Computed values

Task: estimate the r2SCAN+rVV10 result for BaS2 (C2/c).
Answer: E_form -1.69 eV per atom

Task: estimate the DFT (r2SCAN) result for Mg15Hf15VRuB64 (P6/mmm).
Answer: E_form -0.59 eV per atom

Task: estimate the DFT (r2SCAN) result for GeIrO2 (P-3).
Answer: E_form -1.04 eV per atom

Q: What does DFT (r2SCAN) give for monoclinic lithium stannate (C2/c)?
A: The E_form is -2.06 eV per atom.